3C-SiC in F-43m, Ta on Si's site, charge +1, no free-carrier scattering, 1e20 defects/cm³
functional: HSE06 (partly with r2SCAN force constants) + T-matrix and Boltzmann transport
remark: the same calculation in r2SCAN missed its lab check on dopants that give free carriers; the defect's scattering is probably a little low; from a small supercell, whose images affect the defect strongly
average phonon-defect relaxation rate 1/τ at 2 THz, force-constant change only: 0.17 ns⁻¹
average phonon-defect relaxation rate 1/τ at 3 THz, force-constant change only: 0.88 ns⁻¹
average phonon-defect relaxation rate 1/τ at 4 THz, force-constant change only: 3.0 ns⁻¹
average phonon-defect relaxation rate 1/τ at 6 THz, force-constant change only: 20 ns⁻¹
average phonon-defect relaxation rate 1/τ at 8 THz, force-constant change only: 79 ns⁻¹
average phonon-defect relaxation rate 1/τ at 12 THz, force-constant change only: 28 ns⁻¹